Simulation summary

compound  space group  system  observed  method  remark  result
Cs2LuInI6  I4/mmm  -  -  r2SCAN  -  volume 49.5 Å³/atom
tetragonal AgGa2Pd  P4/mmm  -  -  HSE03  -  theoretical band gap 0.00 eV
orthorhombic CrMgO3  Cmcm  -  -  PBEsol+DMFT  -  largest lasting moment of a d shell in the paramagnet 1.917 μB; largest instantaneous moment of a d shell 2.279 μB
trigonal CaCl6NaSb  P312  -  -  r2SCAN  -  hole mass (harmonic mean over directions) 1.492 m_e
K2Cd  P6/mmm  -  -  PBEsol  -  elastic constant C13 2.69 GPa; elastic constant C33 16.93 GPa; elastic constant C44 1.09 GPa; Poisson's ratio (Hill average) 0.404; longitudinal speed of sound in a polycrystal 1.940 km/s; transverse speed of sound in a polycrystal 0.780 km/s
phenacite-type germanium nitride  -  +1.2% shear deformation between [1-100] and [11-20]  -  r2SCAN  -  energy relative to the unstrained cell 0.470 meV/atom; shear stress 0.984 GPa
Fe2In3  P-3m1  -  -  TASK  -  density of states within about 0.2 eV of the Fermi level 0.287 states/eV per atom; spin polarisation near the Fermi level -33.50 %; largest spin moment on one atom 2.732 μB
triclinic CdCu2Ga2S6Zn  P1  -  -  HSE06  -  lattice constant a 6.664 Å; lattice constant b 6.664 Å; lattice constant c 6.686 Å; density 4.374 g/cm³; mean distance to the nearest neighbour 2.304 Å; shortest distance from Cd to its first shell of neighbours 2.478 Å
trigonal C2Cr3N4W3  P3m1  in the Nb3Cr3C2N4 lattice  -  HSE12s  -  theoretical band gap 0.00 eV
monoclinic AgInSe4Zn2  Pm  -  -  PBEsol  -  volume 24.8 Å³/atom
rhombohedral Ga2Nb3W3  R32  +1% isotropic strain within the (11-20) plane  -  CHGNet 0.3.0 (machine-learned potential)  -  volume 16.8 Å³/atom
BeTe  F-43m  +0.8% biaxial strain in the (111) plane  unstrained BeTe (F-43m): band gap 2.8 eV  LDA  -  theoretical band gap 1.85 eV
LaTaO4  Pbca  +2.4% biaxial strain in the (001) plane, other dimensions held  -  PBEsol  -  hole mass (harmonic mean over directions) 1.012 m_e; energy relative to the unstrained cell 18.62 meV/atom; mean in-plane stress, positive in tension 8.283 GPa
monoclinic Ge2SSe2Sn  C2  C2 configuration, 56% heteroatomic pairs  -  PBEsol  doubtful: it relaxed to a cell whose proportions differ from the given one's by over 8%  energy of formation -0.30 eV/atom
tetragonal Ca3N6W2  I4/mmm  -  -  HSE06  -  theoretical band gap 0.00 eV
hexagonal ordered TiP0.5Sb0.5  P63/mmc  -1% axial strain in the [11-20] direction  -  r2SCAN  -  reflectance at 589 nm 43.10 %; refractive index at 589 nm 3.135; extinction coefficient at 589 nm 2.223; refractive index at 193 nm 1.808; extinction coefficient at 193 nm 2.296
tetragonal Co5Fe7NiPt  P4mm  external pressure of 10 GPa  -  OFR2  -  net moment 2.12 μB/atom
tetragonal Ni8ScTi2Zn4Zr  I4/mmm  -  -  PBEsol  -  energy of formation -0.42 eV/atom
monoclinic C10H18  P21/c  external pressure of 2 GPa  -  TM  -  hole mass (harmonic mean over directions) 2.116 m_e
tetragonal Al2BaO6Sn  P4/mmm  -  -  AM05  -  energy of formation -2.40 eV/atom
CsVBr6  F-43m  -  -  LDA+U  -  theoretical smallest direct gap 0.276 eV
rhombohedral AlH6Lu  R-3m  -  -  rev-vdW-DF2  doubtful  hole mass (harmonic mean over directions) 0.426 m_e
monoclinic I6MnRu  C2/m  -  -  rev-vdW-DF2  doubtful  volume 32.2 Å³/atom
BaFePtO6  P-31c  spins ferromagnetic  -  WC  doubtful: it includes the strain energy of another functional's geometry  energy of formation -1.32 eV/atom
Cd2Al2Se3Te2  P-3m1  +1.5% biaxial strain in the (0001) plane  -  PBEsol+D3  -  theoretical smallest direct gap 1.097 eV
H4Pb2CuO4I2  P4mm  -  -  PBEsol  -  onset of strong absorption (10 per μm) 3.086 eV; reflectance at 589 nm 19.36 %; refractive index at 589 nm 2.568; extinction coefficient at 589 nm 0.088; refractive index at 193 nm 1.480; extinction coefficient at 193 nm 1.696
monoclinic C18H14N2S4  P21/c  +0.5% isotropic strain within the (100) plane  -  r2SCAN+D3(BJ)  doubtful  hole mass (harmonic mean over directions) 4.974 m_e
tetragonal CuMnSn  I4mm  external pressure of 8 GPa  -  PBEsol+DMFT  -  largest lasting moment of a d shell in the paramagnet 2.997 μB; largest instantaneous moment of a d shell 3.240 μB
rhombohedral CGe7Si6  R3m  external pressure of 8 GPa  -  r2SCAN  -  change in volume -7.430 %
monoclinic AlGaLa4Os4  C2  -  -  r2SCAN  -  volume 22.6 Å³/atom
orthorhombic Cr5Mn  Cmmm  -  -  revTPSS  -  density of states within about 0.2 eV of the Fermi level 0.982 states/eV per atom
trigonal In3Ni2  P-3m1  +2.4% axial strain in the [0001] direction  -  SG4  doubtful  energy relative to the unstrained cell 5.323 meV/atom